Simulation summary

* Zr2Cu (I4/mmm, No. 139), r2SCAN structure: r2SCAN + Boltzmann transport with a constant mean free path (remark: not checked against measurements; the lattice has imaginary phonons at 295 K in one or more functionals) transverse orbital magnetoresistance Δρ/ρ (averaged over three axes, with field times mean free path at 100 T nm) 2.1 %, transverse orbital magnetoresistance Δρ/ρ (averaged over three axes, with field times mean free path at 1000 T nm) 49 %, longitudinal orbital magnetoresistance Δρ/ρ (averaged over three axes, with field times mean free path at 100 T nm) 1.0 %, longitudinal orbital magnetoresistance Δρ/ρ (averaged over three axes, with field times mean free path at 1000 T nm) 17 %
* sinoite (disilicon dinitride oxide), Mn_i defect, in the lowest form on its migration path: DFT (PBEsol) (remark: the supercell may bias an open shell's anisotropy; not checked against measurements) lowest principal value of the elastic dipole (positive if it expands the crystal) (charge +2, Fermi level at the valence band top) -11.5 eV, middle principal value of the elastic dipole (positive if it expands the crystal) (charge +2, Fermi level at the valence band top) -9.8 eV, highest principal value of the elastic dipole (positive if it expands the crystal) (charge +2, Fermi level at the valence band top) -8.0 eV
* bare Mo(110), reaction Mo(CO)6 → Mo(CO)5* + CO* at a full inhibitor layer of pyridine (bound by pyridine → C5H4N* + ½ H2; 4.6 per nm²), less one molecule per cell,, 1.54 nm² cell, gas at 10 Pa: transition-state theory on rev-vdW-DF2//r2SCAN+rVV10 (remark: not checked against measurements; from a constrained structure, not a true saddle; the rate leaves out the wait in a deeper state, so may be far too fast; the top may be a constrained point on the way into the layer; with estimated vibrations) log10 of the net rate per site in s⁻¹, ignoring competing reactions (150 °C) -0.4, log10 of the net rate per site in s⁻¹, ignoring competing reactions (250 °C) -0.7, log10 of the net rate per site in s⁻¹, ignoring competing reactions (350 °C) -0.8
* sapphire (aluminium oxide), C_O–Va_O center, in its lowest form at each charge: r2SCAN meta-GGA (remark: its two charges lie on unlike sites or axes; not checked against measurements) transition level above valence band (+2/+1) 1.93 eV, pressure coefficient of the transition level's height above the valence band (+2/+1) 19 meV/GPa, pressure coefficient of the transition level's depth below the conduction band (+2/+1) 31 meV/GPa
* m-hafnium dioxide, Au_i defect, in its lowest form at each charge: HSE06 hybrid DFT (remark: a doubtful state; not checked against measurements) transition level above the valence band top at a hydrostatic volume change of -1.5% (+1/-1) 3.847 eV, transition level above the valence band top at a hydrostatic volume change of +1.5% (+1/-1) 3.836 eV, transition level above the valence band top at -2% biaxial strain in the (001) plane (+1/-1) 3.864 eV, transition level above the valence band top at +2% biaxial strain in the (001) plane (+1/-1) 3.860 eV, transition level above the valence band top at -1% strain under uniaxial stress along [100] (+1/-1) 3.848 eV, transition level above the valence band top at +1% strain under uniaxial stress along [100] (+1/-1) 3.817 eV
* free-standing SnO2(110) thin film (rutile, P42/mnm, 4 cation layers), 2×1 cell, with 2 HCl taken up on each face per 43 Å² cell: LDA on r2SCAN+rVV10 geometries (remark: not checked against measurements; sensitive to the arrangement of H) magnitude of the difference between its faces' vacuum levels 0.00 eV
* 3C-SiC (F-43m), I on C's site: HSE06 + a hydrogenic model with r2SCAN's band mass transition level above valence band (+1/0) 2.19 eV, transition level below conduction band (+1/0) 0.04 eV
* the aqueous conversion of [As(C4H3O6)(OH)3]⁻ (octahedral, singlet, ligand bound by 2 alcohol O and 1 carboxyl O, protonated at carboxyl O) to [As(C4H4O6)(OH)4]⁻ (octahedral, singlet, ligand bound by 2 alcohol O, protonated at carboxyl O ×2), balanced by liquid water; ligand, in any protonation state: L-tartrate: PBE0-D3(BJ)/SMD//B3LYP-D4 with no outer waters (remark: not checked against measurements) standard Gibbs energy change at 25 °C 11.1 kJ/mol
* Pb2ZrTiO6 (R3m), interstitial Zn: HSE06 hybrid DFT distance from the Zn atom to its nearest neighbour, O (charge +2) 2.01 Å, distance from the Zn atom to its nearest neighbour, O (charge +1) 2.01 Å, distance from the Zn atom to its nearest neighbour, O (charge 0) 2.05 Å
* the reaction AlF2* → AlF* + F* on Ru(0001): harmonic transition-state theory on optB88-vdW//rev-vdW-DF2 (remark: the same calculation in rev-vdW-DF2 missed its lab check on barriers) log10 of the forward rate constant in s⁻¹ (200 °C) 2.4, log10 of the forward rate constant in s⁻¹ (300 °C) 4.2, log10 of the forward rate constant in s⁻¹ (400 °C) 5.5, log10 of the backward rate constant in s⁻¹ (300 °C, per site at unit coverages) 11.0
* an N dangling bond (backed by two Al and one Ga) near the interface of Si3N4 on the polar faces of Al0.25Ga0.75N, 0.8 Å into the Al0.25Ga0.75N from interface 2, the N face, (000-1), of Al0.25Ga0.75N against Si3N4, total charge 0, reaction: N• + H2 → N-H + H: r2SCAN+rVV10 (remark: one path at one site in one model; the released atom ends up bonded, not free; the H2 is bound to the site; not checked against measurements) energy of the transition state relative to the neutral dangling bond alone and H2 in the gas 0.23 eV, reaction energy from separated reactants to separated products -0.11 eV
* gas-phase reaction MoOF → MoF + O: r2SCAN+rVV10//PBE0-D3(BJ) (remark: not checked against measurements) reaction enthalpy at 298 K 637.3 kJ/mol
* Cu2O(100) with 5.6 bridging OH/nm² (model of native copper oxide), reaction O-H* + MoCl5 → O-MoCl4* + HCl at a full inhibitor layer of bis(dimethylamino)dimethylsilane (bound by SiMe2(NMe2)2 + H* → SiC4H12N* + C2H7N; 1.4 per nm²), 1.43 nm² cell, gas at 10 Pa: transition-state theory on optB88-vdW//r2SCAN+rVV10 (remark: not checked against measurements; with estimated vibrations) Arrhenius activation energy of desorption of the gaseous product (400 °C) 0.41 eV, log10 of the rate constant of desorption of the gaseous product in s⁻¹ (400 °C) 12.4
* amorphous InGaZnO4 of low density (5.53 g/cm³), Ga atom (neighbours O at 1.83, 1.84 and 1.86 Å; H at 1.65 Å; nearest metal In at 3.06 Å; 1.65 Å from the defect) at an O vacancy holding two H (charge +1; as two H on metals; the missing O was bonded to 2 In, 1 Ga and 1 Zn; nearest metals Ga at 1.7 Å, Zn at 2.0 Å, In at 2.6 Å, In at 2.9 Å and Ga at 3.1 Å): LAK on r2SCAN geometries (remark: a learned potential made the glass; the structure isn't a minimum in HSE06; this form is never the stable one in HSE06) net s spin on the atom (in its PAW sphere) 0.003 electrons, net p spin on the atom (in its PAW sphere) 0.004 electrons, net d spin on the atom (in its PAW sphere) 0.001 electrons
* gaseous TiH2Cl, name: chlorodihydridotitanium: ωB97M-V//ωB97X-D3(BJ) Ti 3d share of the orbital emptied by vertical ionization 73 %, Ti 4s share of the orbital emptied by vertical ionization 15 %, H 1s share of the orbital emptied by vertical ionization 5 %, share of the orbital emptied by vertical ionization that lies outside the free atoms' occupied shells 6 %, root-mean-square radius of the orbital emptied by vertical ionization 1.2 Å
* interstitial O near the a-SiO2/a-InGaZnO4 interface, 2.9 Å into the amorphous InGaZnO4 from interface 2, bonded to 2 O + 1 Zn at charge +2, bonded to 1 In + 1 Si + 2 Zn at charge -2: HSE06 hybrid DFT (remark: one site in one model; the glass itself may hold the carrier; includes a wider rearrangement of the stack; not converged with the cell's size; an unsure charge correction; its depth differs with its charge; this method missed its lab check) transition level above valence band of amorphous InGaZnO4 (0/-2) 1.87 eV, transition level below conduction band of amorphous InGaZnO4 (0/-2) 0.75 eV, transition level above valence band of amorphous SiO2 (0/-2) 3.04 eV, transition level below conduction band of amorphous SiO2 (0/-2) 4.43 eV
* gaseous SiH3I, 10 Pa in 100 Pa of N2: unimolecular rate theory on PBE0-D3(BJ) (remark: the same calculation in ωB97M-V missed its lab check on main-group rates) log10 of the total one-step unimolecular decomposition rate in s⁻¹ (100 °C) -20.1, log10 of the total one-step unimolecular decomposition rate in s⁻¹ (200 °C) -13.3, log10 of the total one-step unimolecular decomposition rate in s⁻¹ (300 °C) -8.9, log10 of the total one-step unimolecular decomposition rate in s⁻¹ (400 °C) -5.9, temperature at which the total one-step unimolecular decomposition rate reaches 0.01 s⁻¹ 600 °C
* wurtzite cadmium(II) sulfide, Mo_Cd defect: HSE06 hybrid DFT distance from the Mo atom to its nearest neighbour, S (charge +2) 2.30 Å, displacement of the Mo atom from the lattice site (charge +2) 0.02 Å, distance from the Mo atom to its nearest neighbour, S (charge 0) 2.44 Å, displacement of the Mo atom from the lattice site (charge 0) 0.04 Å
* gas-phase dissociative ionization e⁻ + Ga(EtCp)Me2 → GaMe2 + EtCp⁺ + 2 e⁻: ωB97M-V//ωB97X-D3(BJ) (remark: not checked against measurements; a ground state's spin is unsure) thermochemical threshold energy at 0 K 10.81 eV
* cubic diamond (carbon), O_C–Va_C center, charge -1, spin 3/2, about Cs symmetry: PBEsol on HSE06 geometries (remark: such values missed their lab check; the ground state is unsure; not corrected for spin contamination) zero-field splitting D (spin-spin part only) -1063 MHz, size of the zero-field splitting E (spin-spin part only) 233 MHz
* amorphous In-Ga-Zn-O (In:Ga:Zn = 1:3:6), O atom (bonded to 1 In and 3 Zn; 3.73 Å from the defect) at an O vacancy holding one H (charge +1; as H on metal; the missing O was bonded to 1 In, 1 Ga and 2 Zn; nearest metals Ga at 1.9 Å, Zn at 2.0 Å, Zn at 2.4 Å, In at 2.8 Å and Zn at 3.6 Å): r2SCAN meta-GGA (remark: not checked against measurements; a learned potential made the glass; without the cell's charged background, about 0.2 eV higher per unit of positive charge; with the core hole its sign may differ) initial-state O 1s binding-energy shift (relative to its element's mean in the defect-free film) -0.25 eV, initial-state O 1s binding-energy shift (relative to the same atom without the defect) 0.06 eV
* amorphous In-Ga-Zn-O (In:Ga:Zn = 5:1:6), Zn atom (bonded to 5 O at 1.93 to 2.29 Å), defect-free, quenched sample 2: HSE06 on r2SCAN geometries (remark: such values missed their lab check; a learned potential made the glass) quadrupole coupling C_Q of ⁶⁷Zn 18.1 MHz
* an isolated pair of neutral C and Bi atoms, lowest electronic state found, relative to the separate atoms: scalar-relativistic ωB97M-V (remark: not checked against measurements; lacks spin-orbit coupling, which matters here) interaction energy (1.4 Å apart) 7.765 eV, interaction energy (1.5 Å apart) 3.123 eV, interaction energy (1.6 Å apart) 0.250 eV, interaction energy (1.8 Å apart) -2.276 eV, interaction energy (2 Å apart) -2.665 eV
* surface reaction CCHCH2O(ads) + O(ads) → CCHCHO(ads) + OH(ads) on Co(0001): harmonic transition-state theory on optB88-vdW//rev-vdW-DF2 (remark: the same calculation in rev-vdW-DF2 missed its lab check on barriers) log10 of the forward rate constant in s⁻¹ (200 °C, per site at unit coverages) 2.4, log10 of the forward rate constant in s⁻¹ (300 °C, per site at unit coverages) 4.3, log10 of the forward rate constant in s⁻¹ (400 °C, per site at unit coverages) 5.6, log10 of the backward rate constant in s⁻¹ (300 °C, per site at unit coverages) 3.7